Computed values

cubic CuPPd (F-43m) was studied in rMS-RPBEl, where its near-Fermi-level density of states (DOS, window half-width ≈ 0.2 eV) equals 0.488 states/eV per atom and its avg. Fermi velocity vF equals 7.895 10⁵ m/s.

Within MS-B86bl, orthorhombic GaSe2Y3 (Immm) ((001) in-plane biaxial strain of +2%, no out-of-plane cell relaxation) is found to have a near-Fermi-level density of states (DOS, window half-width ≈ 0.2 eV) of 0.229 states/eV per atom.

Within PBEsol, rhombohedral Au2Mg3 (R-3m) is found to have a near-Fermi-level density of states (DOS, window half-width ≈ 0.2 eV) of 0.399 states/eV per atom, an elastic stiffness constant C11 of 47.29 GPa, an elastic stiffness constant C12 of 41.95 GPa, an elastic stiffness constant C13 of 59.13 GPa, an elastic stiffness constant C33 of 114.7 GPa and an elastic stiffness constant C44 of 19.46 GPa.

Within LDA (VWN), C15 Co2Nb (Fd-3m) (+1% isotropic strain within the (001) plane) is found to have a near-Fermi-level density of states (DOS, window half-width ≈ 0.2 eV) of 1.608 states/eV per atom.